DFT results

HSE06 predicts that the complex formed by a Ca atom occupying an Al lattice site and a Ca atom occupying an Al lattice site in wurtzite aluminum nitride (most stable geometry for each charge state) (remark: not checked against measurements) has a charge-state -1 relaxation volume, Fermi level pinned to the valence band edge of 24.8 Å^3, a ΔV$_{rel}$ (q = -1, E$_{F}$ = E$_{C}$) of 17.8 Å^3, a strain derivative of the defect formation energy, dE_f/dε, for biaxial tension in the (001) plane, q = -1, E$_{F}$ at the VBM of -712 meV/%, a dE_f/dε for uniaxial stress ∥ [100] (ε > 0 in tension, q = -1, E$_{F}$ = E$_{VBM}$, min. over orientations) of -261 meV/% and an upper limit over orientations of the formation energy vs. tensile strain slope, uniaxial stress along [100], charge -1, Fermi energy at the valence band edge of -249 meV/%.
HSE06 on r2SCAN+rVV10 geometries predicts that the tetragonal (P42/nmc) phase of HfO$_{2}$ doped with Y on 12.5% of cation sites, with 3.12% of the O sites vacant for charge compensation (coherent with the (111) plane of the polar phase at -2% biaxial strain, in its own most stable orientation, one SQS supercell (Hf$_{28}$Y$_{4}$O$_{62}$)) (remark: not checked against measurements; the tetragonal cell is distorted, and is tetragonal only on average) has a computed band gap (counting any defect levels) of 6.01 eV.
HSE06 predicts that an O atom (bonded to 1 P at 1.70 Å and 2 Al at 1.93 to 1.94 Å; bonded to the added P; 0.9 Å into the amorphous Al2O3 from the interface) at P on In's site (charge 0; 0.4 Å into the InP from the interface) in a stack of Al2O3 on In-terminated InP(001) (remark: one small model of the interface; this charge may be bound only by the small cell) has a ground-state IAO charge of O of -0.81 e.
PBEsol ΔSCF on r2SCAN+rVV10 geometries gives an N atom (in C8H19HfN2; bonded to 2 C and Hf; accepting an H bond from O) of the adsorbed product of the step O-Hf(NEt2)3* → O-Hf(NEt2)(NEtCHMe)* + HNEt2 (earlier: Hf(NEt2)4 binds at O-H and loses NEt2 as HNEt2) on α-cristobalite SiO2(101) with 4.9 single silanols per nm² (coverage 0.61 per nm²) (remark: not checked against measurements; the product may have lower forms) a nitrogen 1s core-electron binding-energy shift relative to N bonded to 2 C and Hf in gaseous Hf(NEt2)4 of 0.40 eV.
rev-vdW-DF2//r2SCAN+rVV10 gives the removal of one surface atom as RhO2(g) on Rh(111) surface carrying 12.1 adsorbed oxygen atoms per nm², with no termination before adsorption (in-plane supercell area: 0.75 nm2) (remark: not checked against measurements; a rebuilt layer, which a real surface needn't reach; an upper bound; r2SCAN+rVV10's magnetism here may be an artefact) a removal energy at the easiest site found, with any ligands taken from the surface of 5.53 eV.
DD-PBE0 on r2SCAN geometries predicts that interstitially incorporated Rh in amorphous Ga$_{2}$O$_{3}$ (E$_{F}$ − E$_{VBM}$ = E$_{g}$/2) (remark: not checked against measurements; a learned potential made the glass) has a minimum-energy charge state q of 2 e.
PBEsol predicts that (Ca, Zr) co-substituted perovskite BaTiO$_{3}$ (2 Ca on Ba sites and 2 Zr on Ti sites per 8 formula units) (one SQS supercell relaxed to zero stress, Cm symmetry) (remark: not checked against measurements; its symmetry isn't settled) has a computed band gap of 2.39 eV.
HISS predicts that a near-interfacial V_Si center in an Al$_{2}$O$_{3}$-on-Si(001) stack (0.4 Å into the Si from interface 2, the lower (001) face of Si against Al2O3, at a site bonded to 2 O + 2 Si, Fermi level at the VBM of Si, against Si) (remark: one site in one model; includes a wider rearrangement of the stack; not converged with the cell's size; not checked against measurements) has a formation energy (q = 0) of 3.51 eV and a formation energy (q = -1) of 4.19 eV.
r2SCAN gives an O atom (neighbours Ga at 1.94 Å (which has 6 O), In at 2.19 Å (5 O), In at 2.22 Å (6 O), In at 2.27 Å (6 O); 2.46 Å from the defect) at interstitial H (charge -1; as H on metal; nearest metals In at 1.7 Å, In at 2.3 Å, Ga at 3.0 Å, In at 3.1 Å and Ga at 3.1 Å) in non-crystalline In-Ga oxide of metal composition In:Ga = 1:2 (remark: such values missed their lab check; a learned potential made the glass; usually not the lowest form at this charge) an electric quadrupole coupling constant C_Q of the O-17 nucleus of -2.68 MHz and a quadrupolar asymmetry of 0.34.
rev-vdW-DF2 predicts that an ordered monolayer of the carboxylic acid C8H8O2 (R-COOH → RCOO* + H*, R = benzyl, H* on a surface anion) on bare monoclinic HfO$_{2}$($\bar{1}$11) substrate (4.58 molecules/nm², 2 per cell) (remark: this kind of calculation missed its lab check; such tilts were far too large) has an average chain tilt angle with respect to the surface normal of 35.5 deg.
HSE06 gives the complex formed by a Zn atom occupying an Al lattice site and an Y atom occupying an Al lattice site in alpha-aluminum oxide (q = +1, S = 1, approximate C1 symmetry) a spin population summed over all Al atoms of -0.04 electrons, a spin population summed over all O atoms of 2.01 electrons, a spin population summed over all Y atoms of 0.01 electrons and a spin population summed over all Zn atoms of 0.02 electrons.
r2SCAN predicts that an O atom (bonded to 1 In, 2 Ga and 1 Zn; 2.93 Å from the defect) at an O vacancy with one H 3.6 Å away (charge -1; as H on metal; the missing O was bonded to 1 Ga and 3 Zn; the metals nearest to the vacant site are Zn at 1.2 Å, Ga at 1.6 Å, Zn at 2.4 Å, Ga at 3.0 Å and Ga at 3.5 Å) in amorphous In-Ga-Zn oxide (In:Ga:Zn = 1:3:2) (remark: not checked against measurements; a learned potential made the glass; metals trap two of the electrons, and in HSE06 such forms are almost never as stable as charge +1; without the cell's charged background, about 0.2 eV higher per unit of positive charge; with the core hole its sign may differ) has an initial-state O 1s core-level binding energy shift relative to the O average in the defect-free film of 0.15 eV and a change in the atom's initial-state O 1s binding energy on introducing the defect of 0.47 eV.
r2SCAN predicts that an N vacancy near the interface of Si$_{3}$N$_{4}$ on the polar faces of GaN (5.1 Å into amorphous Si$_{3}$N$_{4}$ from interface 1 (Ga face, (0001), of GaN)) (remark: one site in one model; includes a wider rearrangement of the stack; the same calculation in HSE06 missed its lab check) has an E(+1/0) − E$_{V}$, with E$_{V}$ of GaN of 1.88 eV.
RPBE//r2SCAN+rVV10 predicts that the reaction In* + 3 F* + 2 iPrOH(g) → In vacancy + InF(OiPr)2(g) + 2 HF(g) at a top In atom (originally bonded to 6 F) on InF$_{3}$ (01$\bar{1}$2) (in-plane supercell area: 1.17 nm2) (remark: r2SCAN+rVV10 missed its lab check on which materials etch) has an energy change of the overall reaction per etched atom of 4.01 eV.
LDA gives perovskite SrZrO$_{3}$ with 1 La and 1 Na both substituting for Sr per 8 formula units (lowest-energy config. found, stress = 0, SG Pm, pseudocubic a ≤ b ≤ c, single domain, 0 K, const. strain) (remark: the same calculation in r2SCAN+rVV10 missed its lab check; the cell is polar, so this may be a frozen ferroelectric's response) a directionally averaged static relative permittivity ε$_{r}$ of 33.3, a static dielectric tensor component ε$_{aa}$ of 32.9, a b-axis static dielectric constant of 33.2 and a c-axis static κ of 33.6.
r2SCAN+rVV10 predicts that an unsupported ultrathin film of rutile-phase TiO$_{2}$ (P42/mnm) consisting of 6 cation planes parallel to (110) (bare 2×1 slab cell with 2 N on O sites and 1 vacant O site per 38 Å² cell, dopants in the outermost cation layer) (remark: this method missed its lab check) has a dopant E$_{seg}$ vs. mid-film position (favorable if negative) of -0.483 eV per N.
r2SCAN on HSE06 geometries predicts that a substitutional Zr impurity in carbon (C) (Fd$\bar{3}$m) (charge +1, spin 1/2, about Cs symmetry, nucleus: C with 4 C at 1.51 to 1.55 Å, 2.19 Å from the atom with the most spin, mean of 2 alike) (remark: in a test radical the isotropic part was over 25% off the all-electron value) has a ¹³C isotropic hyperfine parameter a$_{iso}$ of 5.78 MHz and a b(¹³C) (where A∥ = a + 2b) of 2.19 MHz.
r2SCAN gives diffusion of interstitial Ag in hafnium diboride (HfB$_{2}$) (P6/mmm) a Q$_{B}$(Ag, TS) from Bader charge analysis of -0.55 e, a transition-state silver magnetic moment of 0 μ_B, a transition-state relaxation volume of 27.7 Å^3, a d$_{min}$(Ag-B) at the TS of 1.91 angstrom and a d$_{min}$(Ag-Hf) at the TS of 2.22 angstrom.
rev-vdW-DF2 predicts that Cd_BV_N centre in freestanding single-layer hexagonal BN (remark: the conduction band edge is a weakly bound state; such values missed their lab check) has a (1-/0) defect level below the bottom of the conduction band of 0.35 eV.
TASK on r2SCAN geometries predicts that B-site-doped BP (F-43m) with 6.7×10²⁰ Si atoms per cm³ (1.56% of that sublattice) (non-SOC calculation, ordered array of neutral impurities, host at its undoped r2SCAN lattice constants) (remark: the same calculation in HSE06 missed its lab check) has a computed Δ(E$_{C}$ − E$_{V}$) on doping for the host-like band edges of -0.049 eV.
r2SCAN gives copper dialuminide (CuAl$_{2}$) (I4/mcm) (C16, [001](110) shear, all other σ$_{ij}$ = 0) (remark: the structure may change to another form before the highest stress; past the first instability in r2SCAN) an Al–Al distance for the most elongated Al–Al neighbor pair under 38.5% shear strain of 3.688 angstrom.
r2SCAN + one-dimensional multiphonon theory with HSE06 coupling predicts that an O vacancy in wurtzite beryllia (P6$_{3}$mc) (total magnetic moment 0 μB for q = +2 and 1 μB for q = +1) (remark: other routes probably dominate; such values missed their lab check badly, and real capture can be far faster) has an electron-capture cross section of the +2 charge state at room temperature, direct multiphonon process of 1.7e-23 cm².
transition-state theory with Eckart tunneling on PBE0-D3(BJ)//ωB97X-D3(BJ) gives the gas-phase reaction Sn(N(CH$_{3}$)$_{2}$)4 + CH$_{3}$OH → Sn(N(CH$_{3}$)$_{2}$)3(CH$_{3}$O) + HN(CH$_{3}$)$_{2}$ (remark: the same calculation in ωB97M-V missed its lab check on rates; overstated, as the saddle lies below the reactants) a log10 k$_{HPL}$ at 100 °C (k in cm³/molecule/s) of -13.4, a log10 k$_{HPL}$ at 200 °C (k in cm³/molecule/s) of -13.5, a log10 k$_{HPL}$ at 300 °C (k in cm³/molecule/s) of -13.6 and a log10 k$_{HPL}$ at 400 °C (k in cm³/molecule/s) of -13.6.
r2SCAN ΔSCF gives an In atom (with a share of the trapped electrons; neighbours O at 2.20, 2.28, 2.29, 2.30 and 2.47 Å; nearest metal Zn at 2.68 Å; 2.16 Å from the defect) at an O vacancy holding one H (charge -1; as H on metal; the missing O was bonded to 1 In and 3 Zn; nearest metals Zn at 1.9 Å, Zn at 2.0 Å, Zn at 2.1 Å, In at 2.2 Å and Zn at 3.1 Å) in non-crystalline In-Zn oxide of metal composition In:Zn = 1:3 (remark: not checked against measurements; a learned potential made the glass; it may ionize in a larger cell; metals trap two of the electrons, and in HSE06 such forms are almost never as stable as charge +1; without the cell's charged background, about 0.2 eV higher per unit of positive charge) a ΔBE(In 3d) relative to the In mean in the defect-free film of -0.65 eV.
r2SCAN+rVV10 predicts that W(CO)$_{6}$ on hydroxylated rutile SnO$_{2}$ (110) with 4.7 on-top OH and 4.7 bridging OH groups per nm² (coverage 0.78 × 10¹⁴ cm⁻², molecular state) (remark: not checked against measurements; depends on the slab's thickness) has an E$_{slab}$+ads − E$_{slab}$ − E$_{ads}$,free of -0.46 eV.
PBEsol ΔSCF on r2SCAN geometries predicts that an O atom (bonded to 1 Hf at 2.10 Å, 2 Zr at 2.10 to 2.19 Å and 1 Mg at 2.11 Å; bonded to the added Mg; 3.8 Å into the orthorhombic Hf0.5Zr0.5O2 from the electrode's outer plane that the polarization points towards) at Mg on Hf's site (3.0 Å into the orthorhombic Hf0.5Zr0.5O2 from the electrode's outer plane that the polarization points towards) in a stack of TiN(111)/orthorhombic Hf$_{0.5}$Zr$_{0.5}$O$_{2}$/TiN(111) stack with 5.6 additional O atoms per nm² (remark: atoms' shifts narrowly missed their lab check; one small model of the interface; the oxide has a head-to-head domain wall; the oxide's binding energies are probably too high) has a Fermi-level-referenced O 1s binding energy (calibrated with one measured line) of 531.63 eV.
r2SCAN gives Ta on Hf's site next to interstitial H in HfZrO4 (Pc) (net spin 0 μB at charge -2 and 1 μB at charge -3) (remark: such energies were too low in their lab check) a Franck-Condon photoionization energy for electron release from charge -3 of 0.83 eV.
LAK ΔSCF on r2SCAN geometries gives an O atom (of a hydroxyl; neighbours Ga at 1.84 Å (which has 4 O), Zn at 2.02 Å (5 O); H at 0.983 Å; 0.98 Å from the defect) at interstitial H (charge +1; as a hydroxyl; nearest metals Ga at 2.4 Å, Zn at 2.5 Å, In at 2.9 Å, Zn at 3.0 Å and Ga at 3.3 Å) in amorphous InGaZnO$_{4}$ cooled from the melt at 3 K/ps (remark: a learned potential made the glass; without the cell's charged background, about 0.2 eV higher per unit of positive charge) a ΔBE(O 1s) relative to the O mean in the defect-free film of 1.92 eV.
LAK with a full core hole on r2SCAN geometries predicts that an O atom (neighbours Ga at 1.85 Å (which has 4 O), In at 2.08 Å (6 O), In at 2.16 Å (6 O)) in non-crystalline In-Ga oxide of metal composition In:Ga = 3:1 (no defects, quench #6, broadening = 1 eV, energy calibrated to expt. ZnO peak) (remark: not checked against measurements; a learned potential made the glass) has an O K-edge absorption cross section at the 1st of 2 peaks of 1.12 Mb and an O K-edge absorption cross section at the 2nd of 2 peaks of 0.87 Mb.
RPBE at r2SCAN's lattice predicts that the complex formed by C on the Si site and C on the Si site in 3C-silicon carbide (F$\bar{4}$3m) (3C polytype, charge +1, Cs symmetry, local vibrational mode: the 2nd highest of 5) (remark: may lie within the host's longitudinal optical band) has a wave number within the harmonic approximation of 977 1/cm.
HSE06 on r2SCAN geometries predicts that an O atom (bonded to 2 Ga and 1 Zn at 1.84 to 1.97 Å) in In-Ga-Zn oxide (amorphous, 1:2:1 metal atomic ratio) (undefected host, quenched structure no. 6) (remark: such values missed their lab check; a learned potential made the glass) has an electric quadrupole coupling constant C_Q of the O-17 nucleus of 5.23 MHz.
ωB97M-V//ωB97X-D3(BJ) gives gaseous Fe(CO)5 (name: pentacarbonyliron) a proportion of Fe 3d character in the extra electron's orbital at the fragmented anion geometry of 51 %, a proportion of C 2p character in the extra electron's orbital at the fragmented anion geometry of 25 %, a proportion of O 2p character in the extra electron's orbital at the fragmented anion geometry of 17 % and an RMS radius of the excess-electron orbital in the fragmented anion of 1.7 angstrom.